Calculations on a FeCo2Ni(11-20) slab [R3m] (7.4 Å thick film) with BLYP yield a net magnetization of 1.7 μ_B/atom.
With r2SCAN+rVV10, we obtain for a Ru4Ir4Ni(100) slab [I4/mmm] (8.0 Å thick film) an E_vac − E_F of 4.7 eV.
With DFT-PBEsol, we obtain for TaWMo6 [P4/mmm] a near-Fermi-level density of states (DOS, window half-width ≈ 0.4 eV) of 0.508 states/eV per atom.
With HSE06+D3(BJ), we obtain for HfSnSe4 [P-1] a cell volume per atom of 25 Å³ per atom.
With TM, we obtain for the point defect Mo(S)^0 (site 2 of 3) in Mo3VS6Se2 [P-6m2] (36-atom host supercell) (remark: doubtful: the moment doesn't fit the electron count, so bands are partly filled on this k-mesh) a M_tot per cell of 4.731 μB and a largest local magnetic moment (spin contribution) of 1.692 μB.
With DFT-PBEsol, we obtain for a D011 nickel trialuminide(001) slab (9.6 Å thick film) an E_vac − E_F of 4.3 eV.
With hybrid DFT (HSE06), we obtain for a Ca2PN3(001) slab [Cmce] (11.2 Å thick film) a CBM depth below vacuum of 1.3 eV.
With r2SCAN+rVV10, we obtain for a BaTiNiAs2(100) slab [I-4m2] (10.0 Å thick film) (remark: doubtful: it includes the strain energy of another functional's geometry) a specific surface energy of 1.4 J/m².